DFT results

surface reaction Ni(cyclo[C(CHCH3)CHCHCHCH])(ads) → Ni(ads) + cyclo[C(CHCH3)CHCHCHCH](ads) on NiAl(110) (Al/Ni termination) by rev-vdW-DF2 (remark: DFT didn't follow the whole path) => Ni–C distance in the transition state, breaking bond 2.83 angstrom, magnitude of the imaginary frequency at the transition state in the rigid-slab approximation 54 cm^-1, total net Bader charge of the adsorbed species in the TS geometry -1.30 e, ZPE(TS) − ZPE(reactant state) -0.06 eV
reaction Ni(Cp)* + H* → Ni* + CpH* on Ni/Si-terminated NiSi(111) by rev-vdW-DF2 (remark: the saddle is only one stage's, and another may be higher; DFT didn't follow the whole path) => Ni–C distance in the transition state, breaking bond 2.07 angstrom, forming C-H bond distance at the TS 1.65 angstrom, magnitude of the imaginary frequency at the transition state in the rigid-slab approximation 1068 cm^-1, total net Bader charge of the adsorbed species in the TS geometry -0.36 e, ZPE(TS) − ZPE(reactant state) -0.12 eV
on Ni(111), the step Ni(cyclo-C(CHCH3)CHCHCHCH)(a) → Ni(a) + cyclo-C(CHCH3)CHCHCHCH(a) by rev-vdW-DF2 => Ni–C distance in the transition state, breaking bond 2.59 angstrom, magnitude of the imaginary frequency at the transition state in the rigid-slab approximation 62 cm^-1, total net Bader charge of the adsorbed species in the TS geometry -0.35 e, ZPE(TS) − ZPE(reactant state) 0.00 eV